Simulation summary

Compound	Symmetry	Case	Theory	Remark	Result
one Ir adatom at the A step of Au(111), the step with a square microfacet	-	-	r2SCAN+rVV10	this method missed its lab check on metal adatoms; the adatom is metastable, as it's lower once it enters or rearranges the surface	adatom adsorption energy at the lower step edge, referenced to the isolated atom (negative if bound) -4.855 eV
AlN	-	W on the Al site, spin magnetic moments of 3 and 4 μB in charge states 0 and -1, respectively	DD-r2SCAN	the spin is unsure; such barriers missed their lab check, and real ones can be far lower	classical activation energy for electron capture at charge 0, from the CC diagram 0.53 eV; Marcus activation energy for electron capture by the defect in charge state 0 0.15 eV
the aqueous half-reaction [VOF4(H2O)]⁻ + H⁺ + e⁻ ⇌ [VF4(OH)(H2O)]⁻	-	-	ωB97M-V/SMD//B3LYP-D4 with no outer waters	this method missed its lab check; the method's mean absolute error on like measurements is 0.49 V	standard redox potential (vs. SHE) 0.77 V
adsorbate-free Cu (111) facet	-	C atom (bonded to O and Ni, and to Cu of the surface; one of 3 alike) of intact adsorbed Ni(CO)4, coverage 1.14 × 10¹⁴ cm⁻²	RPBE ΔSCF on r2SCAN+rVV10 geometries	its lab check passed, but had no case like this	C 1s binding energy (referenced to the Fermi level, calibrated to one measured line) 285.87 eV
initially bare NiAl(110), after adsorbing 8.7 N per nm²	-	0.92 nm² cell	r2SCAN+rVV10	a rebuilt layer, which a real surface needn't reach	number of broken back bonds per cell 43
F-saturated diamond(100)-(2×1) dimer rows, one F per dimer atom	-	etch step (*C)2(*CF)CF + F(g) → (*C)2CF2 + *CF• (F• breaking the C-C dimer bond), 1.01 nm² supercell	transition-state theory on HSE06-D3(BJ)//r2SCAN+rVV10 with a CCSD(T) cluster correction	this method missed its lab check on barriers; semilocal DFT tends to lower or remove radicals' barriers	common logarithm of the reaction frequency per free site in s⁻¹ at 25 °C, gas supplied at 1 Torr -48.6; common logarithm of the reaction frequency per free site in s⁻¹ at 250 °C, gas supplied at 1 Torr -26.1; common logarithm of the reaction frequency per free site in s⁻¹ at 600 °C, gas supplied at 1 Torr -14.2
Ir_3 on H-terminated Si(100)-(2×1), one H per dimer atom	-	best structure found, including reacted configurations	r2SCAN+rVV10	this method missed its lab check; an atom lies within the surface; may include a change of the surface itself; it reacts with the surface, and a lower structure may well be missing	energy per atom to break the cluster up completely into isolated adatoms on the surface 0.77 eV
monoclinic HfO2	#14	Ba–Ti defect pair (Ba_Hf–Ti_Hf), charge -3, spin 1/2, about C1 symmetry, nucleus: Hf with 7 O at 2.06 to 2.21 Å, 3.2 Å from the atom with the most spin	HSE06	hardly checked against measurements for such a metal; the isotropic part lacks core polarization	¹⁷⁷Hf Fermi contact hyperfine interaction 16.3 MHz; ¹⁷⁷Hf dipolar HFC A_dip (A∥ = A_iso + 2A_dip) 0.30 MHz
polar orthorhombic ZrO2 (Pca2₁) with C on 1.56% of anion sites, charge-compensated by vacancies on 1.56% of O sites	-	Zr32CO62 cell at zero stress, coherent polarization reversal via the tetragonal structure	HSE06 on r2SCAN+rVV10 geometries	not checked against measurements	energy barrier to polarisation reversal, ΔEb 18.0 meV per formula unit
non-crystalline In–Ga–Zn oxide with [In]:[Ga]:[Zn] = 2:3:1	-	102 O atoms, melt-quench model no. 4, without defects	r2SCAN	not checked against measurements; a learned potential made the glass	initial-state O 1s core-electron binding energy (CEBE) relative to the mean of all O atoms, averaged across the 8 with bonds to 2 Ga and 1 Zn -0.08 eV; initial-state ΔBE(O 1s), avg. of the 11 atoms bonded to 3 Ga vs. avg. of all O 0.08 eV; initial-state O 1s core-electron binding energy (CEBE) relative to the mean of all O atoms, averaged across the 4 with bonds to 1 Ga and 2 Zn -0.37 eV; initial-state O 1s core-electron binding energy (CEBE) relative to the mean of all O atoms, averaged across the 16 with bonds to 2 In and 1 Ga -0.11 eV; initial-state O 1s core-electron binding energy (CEBE) relative to the mean of all O atoms, averaged across the 4 with bonds to 2 In and 2 Ga 0.30 eV; mean initial-state ΔEB(O 1s) of the 6 atoms bonded to 2 In, 1 Ga and 1 Zn (vs. mean of all O) -0.03 eV
cubic La2O3	#206	Cu interstitial	G₀W₀@r2SCAN + r2SCAN relaxation energies	a lower state may be missing; less sure for a partly filled d or f shell; r2SCAN misplaces the host's 4f levels; the carriers may be the host's own; the host's gap may be too narrow; not converged with the cell's size; not checked against measurements	trap level Et − Ev (3+/2+) 0.67 eV; trap level Et − Ev (2+/1+) 1.25 eV
gas-phase protolysis Pt(MeCp)(CH3)3 + CH3CH2OH → Pt(CH3CH2O)(MeCp)(CH3)2 + CH4	-	-	transition-state theory with Eckart tunneling on ωB97M-V//ωB97X-D3(BJ)	this method missed its lab check on rates	log10 of the high-pressure-limit rate constant (cm³ molecule⁻¹ s⁻¹) at 100 °C -39.8; log10 of the high-pressure-limit rate constant (cm³ molecule⁻¹ s⁻¹) at 200 °C -34.7; log10 of the high-pressure-limit rate constant (cm³ molecule⁻¹ s⁻¹) at 300 °C -31.3; log10 of the high-pressure-limit rate constant (cm³ molecule⁻¹ s⁻¹) at 400 °C -28.8
Si vacancy with added 3 H near the interface of SiO2 on 4H-SiC(11-20)	-	d = 2.3 Å into 4H-SiC from interface 1	HSE06	one site in one model; one charge is only metastable; this method missed its lab check	defect level (+1/0) above EV of 4H-SiC -0.23 eV
ordered In0.25Al0.75P	#215	Zr on the In site, ordered phase of the alloy	r2SCAN with HSE06 band edges + a polaron self-interaction correction	this method missed its lab check on levels	E_ZPL (hole capture, initial charge 0) 1.65 eV; reorganisation energy λ for hole capture by a centre of charge 0 0.13 eV; spectral width of the emission at room temperature (h⁺ capture, initial q = 0) 0.19 eV
amorphous Ta2O5 with 4.7 OH per nm²	-	O atom (bonded to H and C, and to Ta of the surface) of intact adsorbed EtOH, coverage 0.79 per nm²	r2SCAN+rVV10	one small patch, and a learned potential made the glass; the surface is metastable, as it has a lower form	interatomic distance between bonded O and H atoms 0.97 Å; interatomic distance between bonded O and C atoms 1.46 Å; adsorbate–substrate bond distance d(O–Ta) 2.25 Å; height along the surface normal, measured from the adsorbate-free slab's topmost heavy atom -1.2 Å
intermediate in the aqueous oxidation of the Si-Si bond of SiH-Si at a corner of a ten-atom cage cut from silicon and capped with H, as on a (111) face (a cluster model of silicon) by H2O2 with F⁻	-	3 further explicit waters, etchant at 1 mol/L, its parts already together, multistep oxidation; at this point: with the bond whole	B3LYP-D4/C-PCM	-	internuclear distance of the scissile Si–Si bond to the leaving group 2.370 Å
prereaction complex for the insertion RhH(CO)4(g) + SiHCl(g) → Rh(SiH2Cl)(CO)4(g)	-	spin singlet	ωB97X-D3(BJ)	-	entropy change from the isolated reactants at 298 K and 1 bar -156.2 J/(mol K); q_Hirshfeld (first reactant fragment) 0.36 e
H-decorated V_O near the interface between Al2O3 and GaN(0001)	-	1.1 Å deep in a-Al2O3 on Ga-face GaN (0001), interface 1	HISS	one site in one model; includes a wider rearrangement of the stack; a lower structure may be missing; not checked against measurements	binding energy relative to an isolated H atom with the Fermi level at midgap of GaN (positive = bound) 2.68 eV
bare α-Al2O3(1-102)	-	etch step (*Cl)2(*O)2AlCl → the surface without it + AlCl3(g) (AlCl3 leaving; once the site has reacted with 3 HCl), 1.22 nm² cell	rev-vdW-DF2//r2SCAN+rVV10	not checked against measurements; a lower path may exist; the products lie above the transition state; the saddle covers only part of the step	activation energy Ea 0.24 eV
Ir	#225	Pd randomly substituted for Ir, c = 12.0/100 per lattice site	r2SCAN on PBEsol geometries	-	approximate relative contribution of iridium to the PDOS at EF 89 %; approximate relative contribution of palladium to the PDOS at EF 11 %
Co	#225	F-O complex (off-center substitutional F at the Co site, interstitial O), 108-site supercell, pair separation 3.79 Å, 1 common host neighbor, F coordinated by 4 Co and O by 6 Co	RPBE on rescaled r2SCAN geometries	not checked against measurements; may include binding to the vacancy beside F; the interaction reaches far, so further shells and periodic images may matter	Eb (positive if bound) -0.052 eV
aqueous cleavage of the Zn-O bond of Zn(OH)(H2O)2-OIn(OH)2(H2O) (a cluster model of an oxide of In, Ga, Zn or Sn, such as IGZO or ITO) by water	-	hydrolysis in pure H₂O, 3 explicit waters in addition to the reactants	ωB97M-V/SMD//B3LYP-D4	this method missed its lab check; includes the metal's uptake of water; the metal may hold too few waters; forms with a further bridge, which can be much lower, were left out	electronic energy of the Zn–O bond-breaking TS with respect to the isolated reactants -41.3 kJ/mol; E_elec(PC) rel. to isolated reactants -39.1 kJ/mol
P on Ta's site in amorphous Ta75Si25	-	mean over sites	RPBE on r2SCAN geometries	not checked against measurements; a learned potential made the glass	substitutional defect formation energy (bulk P and bulk Ta reservoirs) -0.11 eV
α-quartz GeO2	#152	H–H defect pair (H_i–H_i), charge +1, spin 1/2, about C1 symmetry, nucleus: Ge with 4 O at 1.73 to 1.74 Å, 3.3 Å from the atom with the most spin	PBEsol on HSE06 geometries	this charge is never the stable one; the isotropic part lacks core polarization	isotropic ⁷³Ge hyperfine constant -38.9 MHz; b(⁷³Ge) (hyperfine tensor with A∥ = a + 2b) -1.11 MHz
TaC	#225	Os interstitial	r2SCAN	not checked against measurements	solution energy of Os relative to bulk Os 10.11 eV
TaN	#187	Ir diffusion by exchange with a vacancy, substitutional on the N site, paired with V_N	r2SCAN	this method missed its lab check	diffusion activation energy at constant vacancy concentration 2.71 eV
gaseous ScEt2(OH)	-	name: diethyl(hydroxo)scandium	r2SCAN-D4//ωB97X-D3(BJ)	not checked against measurements	vertical IP 7.56 eV; adiabatic IE 7.03 eV; electron affinity (adiabatic, anion rearranged) 0.37 eV; anion VDE (rearranged anion structure) 0.80 eV
rutile TiO2	#136	Ni on the Ti site, spin magnetic moments of 2 and 1 μB in charge states +2 and +1, respectively	DD-r2SCAN	the same atoms are lower as another defect; the spin is unsure; one charge is never the lowest (negative U); depends on the cell's size	generalised configuration coordinate offset ΔQ between the +2 and +1 charge states 3.10 amu^½ Å; max. atomic displacement, +2/+1 0.20 Å
non-crystalline In–Ga–Zn oxide with [In]:[Ga]:[Zn] = 1:3:6	-	Ga atom (bonded to 4 O at 1.83 to 1.89 Å), melt-quench model no. 7, without defects	LAK on r2SCAN geometries	such values missed their lab check; a learned potential made the glass	nuclear quadrupole coupling constant C_Q of ⁷¹Ga 8.4 MHz
cubic Y2O3	-	Al–N defect pair (Al_Y–N_O), charge +2, spin 1/2, on the Y site with 6 O at a mean 2.28 Å, about C1 symmetry, nucleus: O with 4 Y at 2.24 to 2.34 Å, 3.07 Å from the atom with the most spin	DD-PBE0 on HSE06 geometries	-	¹⁷O A_iso -2.63 MHz; anisotropic part b of the ¹⁷O hyperfine interaction (A∥ = a_iso + 2b) -1.70 MHz; electric quadrupole interaction constant eQV_zz/h of O-17 0.72 MHz; spin density integrated over the atom's Voronoi cell 0.009 electrons
OH-terminated amorphous SiO2 (4.1 OH nm⁻²)	-	reaction O-H* + O-Ta(NtBu)(NMe2)2* → (O)2Ta(NtBu)(NMe2)* + HNMe2 (later ligand exchange; following O-H* + Ta(NtBu)(NMe2)3 → O-Ta(NtBu)(NMe2)2* + HNMe2; the grafted Ta is bonded to one O of the surface), cell area 1.45 nm²	r2SCAN+rVV10	may be largely strain; one patch of a glass that a learned potential made	change in zero-point energy on reaction to the separated products 0.00 eV
gas-phase formation of ZrF3I and SiH2FI from ZrF4 and SiH2I2 via ligand exchange	-	-	PW6B95-D3(BJ)//ωB97X-D3(BJ)	not checked against measurements	enthalpy of reaction at 298 K -15.5 kJ/mol